[the study of adsorption in HSE06 (starting from r2SCAN's structures)] Cu4La2Ge3As [P4mm], (103)-oriented surface (remark: on one of two sides that nearly tie): COOH adsorption energy (HSE06) = -1.16 eV, adsorption energy of COOH relative to that of HCOO at the HSE06 level = 1.268 eV
[the study of adsorption in HSE06 (starting from r2SCAN's structures)] LiNiCu2 [Cmmm], (021) surface: COOH adsorption energy (HSE06) = -2.00 eV, adsorption energy of COOH relative to that of HCOO at the HSE06 level = 0.341 eV, HCOO adsorption energy (HSE06) = -2.34 eV
[the study of adsorption in HSE06 (starting from r2SCAN's structures)] LiAg3 [Pm-3m], (111) surface: COOH adsorption energy (HSE06) = -0.64 eV, HCOO adsorption energy (HSE06) = -1.91 eV, adsorption energy of COOH relative to that of HCOO at the HSE06 level = 1.273 eV
[the study of adsorption in HSE06 (starting from r2SCAN's structures)] CsAg [Pm-3m], (110) surface (remark: at this coverage): COOH adsorption energy (HSE06) = -0.62 eV
[the study of adsorption in HSE06 (starting from r2SCAN's structures)] NiP (nickel monophosphide) [Pbca], (010)-oriented surface: COOH adsorption energy (HSE06) = -0.71 eV
[the study of adsorption in HSE06 (starting from r2SCAN's structures)] CsCl-type LaZn [Pm-3m], (110) surface: COOH adsorption energy (HSE06) = -1.68 eV, adsorption energy of COOH relative to that of HCOO at the HSE06 level = 1.443 eV, HCOO adsorption energy (HSE06) = -3.12 eV
[the study of adsorption in HSE06 (starting from r2SCAN's structures)] Cu4LaSr [Pmmm], (102)-oriented surface: COOH adsorption energy (HSE06) = -1.50 eV, adsorption energy of COOH relative to that of HCOO at the HSE06 level = 1.486 eV, HCOO adsorption energy (HSE06) = -2.98 eV